Computed values

r²SCAN+rVV10 predicts that a free-standing (011) film of 8 cation layers cut from polar orthorhombic (Pca21) Hf0.5Zr0.5O2 (polar axis c, Hf and Zr in alternate planes, with 1 × (O replaced by N on the positive face and H⁺ added on the negative face) per 37 Å² cell) (remark: not checked against measurements) has a bond length averaged over cation layer 7 counting inward from the face toward which the polarization points of 2.146 Å and a bond length averaged over cation layer 8 counting inward from the face toward which the polarization points of 2.087 Å. r²SCAN+rVV10 predicts that a free-standing (101) film of 8 cation layers cut from polar orthorhombic (Pca21) ZrO2 (polar axis c, with 1 × (O²⁻ added on the positive face and O²⁻ taken off on the negative face) per 37 Å² cell) (remark: not checked against measurements) has a bond length averaged over cation layer 7 counting inward from the face toward which the polarization points of 2.129 Å and a bond length averaged over cation layer 8 counting inward from the face toward which the polarization points of 2.041 Å. r²SCAN+rVV10 gives an unsupported (110) nanosheet comprising 8 cationic layers of t-HfO$_{2}$ (P42/nmc) (orientation given for a 3.6 × 3.6 × 5.2 Å bulk cell, top and bottom each with 2 × (O exchanged for 2 F) per 26 Å²) (remark: not checked against measurements; it may have no barrier to the lower form; only metastable) an average bond length in cation layer 7 from the surface with the higher vacuum level of 2.127 Å and an average bond length in cation layer 8 from the surface with the higher vacuum level of 2.085 Å.